{"compound": "zircon-type GdVO₄", "method": "r²SCAN", "net magnetization [μ_B/atom]": 0.0}
{"compound": "Ga₂AlN₃", "space_group": "Imm2", "system": "bands: hse06, direction: fastest, kelvin: 300, field: 300, length: 50, height: 1.72", "method": "ensemble Monte Carlo (on r²SCAN's valleys corrected by HSE06, with an input set by hand)", "remark": "with an input chosen by hand", "peak electron drift velocity [10⁷ cm/s]": 3.02, "field required for 90% of maximum electron velocity [kV/cm]": 180, "threshold field Eth for peak electron velocity [kV/cm]": 250, "(v_peak − vd(2E_peak))/v_peak for electrons [%]": 27, "v_drift (electrons, F = 300 kV/cm) [10⁷ cm/s]": 2.93, "average electron energy at 300 kV/cm [eV]": 0.937}